compound  symmetry  system  method  remark  result
zincblende BP  F-43m  C substitutional on B, atoms exchanged with reservoirs of the pure elements  rev-vdW-DF2 with HSE06 band edges  not checked against measurements  midgap formation energy 2.21 eV; stable charge state q at midgap EF 1 e
elementary step NH3* + F* → NH2* + HF* on Rh(111)  -  -  harmonic transition-state theory on RPBE//rev-vdW-DF2  a lower minimum lies just before the saddle  lg(kf/s⁻¹) at 200 °C, site-normalised, unit coverages 6.3; lg(kf/s⁻¹) at 300 °C, site-normalised, unit coverages 7.3; lg(kf/s⁻¹) at 400 °C, site-normalised, unit coverages 8.0
the aqueous cleavage of the Ge-Sn bond of GeH2(OH)-SnH3 (a cluster model of GeSn) by HF  -  3 further explicit waters, etchant at 1 mol/L, associative path  ωB97M-V/SMD//B3LYP-D4  this method missed its lab check; the change with temperature is unreliable  overall free-energy barrier ΔG‡ (80 °C, largest climb from the reactants or any earlier minimum) 123.6 kJ mol⁻¹; common logarithm of the transition-state theory (TST) rate per bond per second in 1 molar etchant at 80 °C -5.4
clean Mo(110)  -  Mg atom (bonded to 2 C, and to 4 Mo of the surface) of intact adsorbed MgCp2, surface coverage 0.89 nm⁻²  RPBE ΔSCF on r2SCAN+rVV10 geometries  its lab check passed, but had no case like this; partly dissociated, with a bond stretched by over 18%; its calibration, in a metal, may not carry over  Mg 2p3/2 binding energy (referenced to the Fermi level, calibrated to one measured line) 49.75 eV
wurtzite GaN  P63mc  interstitial K atom, atoms exchanged with reservoirs of the pure elements  r2SCAN with HSE06 band edges  a lower state may be missing; not checked against measurements  midgap formation energy 7.36 eV; stable charge state q at midgap EF 1 e
bare NiAl(110)  -  F atom (bonded to Al of the surface; one of 2 alike) of reacted SF6 (split into F3S (on Ni) and 3 × F (on Al)), coverage 1.08 per nm²  r2SCAN ΔSCF on r2SCAN+rVV10 geometries  its lab check passed, but had no case like this; other products may be lower  F 1s binding energy (referenced to the Fermi level, calibrated to one measured line) 683.47 eV
amorphous InGaZnO4  -  O atom (bonded to 1 In, 1 Ga and 1 Zn; 3.75 Å from the defect) at interstitial H (charge +1; as a hydroxyl; nearest metals Ga at 2.5 Å, Zn at 2.5 Å, Zn at 2.5 Å, Zn at 2.6 Å and Ga at 3.0 Å)  LAK on r2SCAN geometries  such values missed their lab check; a learned potential made the glass  ¹⁷O C_Q -2.45 MHz
wurtzite AlN with Er on 4.17% of the cation sites  -  stress-free, one quasi-random Al46Er2N48 cell, lowest unconstrained path found for polarization reversal in 48 formula units  r2SCAN+rVV10  not checked against measurements  transition-state energy for polarization switching, relative to the initial polar state 84.5 meV per formula unit
hydroxyl-terminated monoclinic HfO2(-111) with 2.3 terminal and 2.3 bridged OH per nm²  -  band of the rock of CH3 bonded to Si (mixed with the antisymmetric Si-C stretch of CH3 bonded to Si; the 2nd highest in wavenumber of 3 such; 2 modes per cell) at the reacting site after the step O-H* + SiMe3(NMe2) → O-SiMe3* + HNMe2, A_cell = 1.3 nm²  GGA-PBEsol  such values missed their lab check in r2SCAN+rVV10; the product may have lower forms  intensity-weighted centroid of the harmonic frequencies 724 cm⁻¹
diffusion of the Al vacancy along the coincidence interface of NiAl(110) with Si-terminated 3C-SiC(111)  -  matched at 10:14 surface cells, rotated by 10.9°, SiC strained by 1.4% and -0.6%  GGA-PBEsol  the same calculation in r2SCAN missed its lab check; an idealized interface  diffusion barrier along [001] 1.87 eV; diffusion barrier along [1-10] 1.65 eV; minimum migration barrier over directions, relative to the bulk value -0.26 eV; migration barrier in the easiest direction minus the bulk's, plus the segregation energy -0.68 eV
tetragonal (P42/nmc) ZrO2 with Bi on 12.5% of the cation sites and compensating vacancies on 3.12% of the O sites  -  stress-free, one quasi-random Zr28Bi4O62 cell  DFT-LDA  not checked against measurements  shortest edge length of the pseudo-cubic unit cell 5.076 Å; bpc (apc ≤ bpc ≤ cpc) 5.088 Å; largest pseudocubic lattice parameter 5.160 Å
amorphous In-Ga oxide (In:Ga = 1:1)  -  O atom (bonded to 2 In and 2 Ga; 3.84 Å from the defect) at interstitial H (charge -1; as a hydroxyl; nearest metals Ga at 2.4 Å, Ga at 2.5 Å, Ga at 2.5 Å, Ga at 2.8 Å and In at 2.9 Å)  r2SCAN meta-GGA  not checked against measurements; a learned potential made the glass; it may ionize in a larger cell; metals trap two of the electrons, and in HSE06 such forms are almost never as stable as charge +1; includes a lasting rearrangement of the glass; without the cell's charged background, about 0.2 eV higher per unit of positive charge; with the core hole its sign may differ  initial-state oxygen 1s core-electron binding energy minus its mean value in the film without defects -0.21 eV; initial-state O 1s core-level shift (CLS) from the same atom's binding energy in the pristine structure -0.25 eV
Si DB (back bonds: 2 Ge, 1 O) near the HfO2/SiO2/Si0.75Ge0.25(001) interface (Si0.75Ge0.25 pseudomorphic to Si)  -  0.4 Å into the Si0.75Ge0.25 from interface 4, the lower (001) face of Si0.75Ge0.25 against SiO2, total charge 0, reaction: Si-F + H2O → Si-OH + HF  r2SCAN + harmonic transition-state theory  one path at one site in one model; only H's modes are counted; no tunnelling; not checked against measurements  forward-rate isotope ratio, H over D, at T = 125 °C 3.7; forward-rate isotope ratio, H over D, at T = 400 °C 2.4; kinetic isotope effect on the reverse rate constant, kH/kD, at 125 °C 2.3; kinetic isotope effect on the reverse rate constant, kH/kD, at 400 °C 1.8
CaF2  Fm-3m  fluorite lattice, pulled along [100], free to deform laterally and in shear  RPBE  past the first instability in r2SCAN  true tensile stress σ at ε = 57.5% 31.3 GPa
dissociation of Al(CH3CH(CH2)CH3)2(Cp)* into Al(CH3CH(CH2)CH3)(Cp)* and CH3CH(CH2)CH3* on Al/Rh-terminated RhAl(110)  -  -  RPBE//rev-vdW-DF2  this method puts whole depositions too far uphill  reaction energy at infinite separation of the adsorbed species -0.48 eV
bare TiN(100) versus amorphous SiO2 with 4.1 OH per nm²  -  initial uptake of tricarbonyl(trimethylenemethane)ruthenium after the inhibitor thiophene (100 Pa; a layer with a one-molecule gap in each cell wherever it stays), precursor at 10 Pa  transition-state theory on optB88-vdW//r2SCAN+rVV10 (no better than guessing on published processes)  r2SCAN+rVV10 missed its lab check on sticking probabilities; first steps on ideal surfaces, not a film's selectivity; one patch of a glass that a learned potential made; the limits are for a further step that takes 1 s or no time; the reference surface relaxed to a lower form; the slab has a lower form; this approach missed its lab check on selectivity  lower limit of the base-10 logarithm of the rate of uptake on TiN(100) relative to that on SiO2 at 150 °C 2.8; lower limit of the base-10 logarithm of the rate of uptake on TiN(100) relative to that on SiO2 at 250 °C -0.2; lower limit of the base-10 logarithm of the rate of uptake on TiN(100) relative to that on SiO2 at 350 °C -2.0; upper limit of lg(R_TiN(100)/R_SiO2) at T = 150 °C 4.6; upper limit of lg(R_TiN(100)/R_SiO2) at T = 250 °C 6.3; upper limit of lg(R_TiN(100)/R_SiO2) at T = 350 °C 7.2